Calculations on the TS2 structure for aqueous-phase In–P scission of In(OH)$_{2}$(H$_{2}$O)-PH$_{2}$ (a molecular model of InP) by the OH⁻ anion (2 further explicit waters, etchant at 1 mol/L, hydrolysis; at this point: H transfer) with ωB97M-V/SMD//B3LYP-D4 yield a In-P Wiberg bond order (bond to the leaving group) of 0.03, an intrinsic atomic orbital charge on the central In of 1.56 e and an intrinsic atomic orbital charge on the leaving P of -0.46 e.